{"compound": "TiMoTaC3", "space_group": "C2/m", "method": "r²SCAN", "shortest distance between two atoms [Å]": 2.172}
{"compound": "Ca2MgWO6", "space_group": "P21/c", "method": "HSE", "shortest distance between two atoms [Å]": 1.910}
{"compound": "monoclinic Ti2V2C3", "space_group": "C2/m, no. 12", "method": "GGA-PBEsol", "shortest distance between two atoms [Å]": 1.991}
{"compound": "monoclinic CaAg3Ga3", "space_group": "P21/m, no. 11", "method": "GGA-PBEsol", "shortest distance between two atoms [Å]": 2.592}
{"compound": "monoclinic PtPd8Zn2", "space_group": "C2/m, no. 12", "method": "r²SCAN", "shortest distance between two atoms [Å]": 2.705}
{"compound": "monoclinic Hf2N2O", "space_group": "C2/m, no. 12", "method": "r²SCAN", "shortest distance between two atoms [Å]": 2.044}
{"compound": "monoclinic BaPt2InSn", "space_group": "P21/m, no. 11", "method": "r²SCAN", "shortest distance between two atoms [Å]": 2.700}
{"compound": "monoclinic SbP5", "space_group": "P21/m, no. 11", "method": "r²SCAN", "shortest distance between two atoms [Å]": 2.181}
{"compound": "monoclinic PtSn2", "space_group": "P21/c, no. 14", "method": "r²SCAN", "shortest distance between two atoms [Å]": 2.665}
{"compound": "monoclinic Ta2WGe3Si3", "space_group": "C2, no. 5", "method": "r²SCAN", "shortest distance between two atoms [Å]": 2.580}
{"compound": "monoclinic InGaTe3", "space_group": "P21/c, no. 14", "method": "HSE", "shortest distance between two atoms [Å]": 2.602}
{"compound": "monoclinic Pt2Ni3B2", "space_group": "C2/m, no. 12", "method": "r²SCAN", "shortest distance between two atoms [Å]": 2.003}